Computed values

compound & space group & case & method & remark & specific surface energy [J/m²] \\
\hline
Co2NiCu2 & Immm & (001) face, 6.2 Å film & DFT (r2SCAN) & doubtful: it includes the strain energy of another functional's geometry & 2.8 \\
TaRu2Al & P4/mmm & (110) face, 8.8 Å film & DFT (PBE) & - & 2.4 \\